According to LAK, HfMoSi<sub>4</sub>Ti<sub>4</sub> [No. 83] has a density of states within about 0.2 eV of the Fermi level of 0.411 states/eV per atom.

At the MACE-MPA-0 (machine-learned potential) level, ZrTaPd8 [Cmmm] (remark: without LO-TO splitting) shows a highest zone-center phonon of 199 cm⁻¹.